## triclinic AlPS3Se (P1), Co_Al, 1 in 6
DFT-PBEsol results
total magnetization of the cell: 4 μ_B
largest single-site spin moment (m_max): 2.159 μ_B

## rhombohedral Zr2Al2Si2C5 (R-3m)
DFT (LDA) results
density of states within about 0.4 eV of the Fermi energy: 0.132 states/eV per atom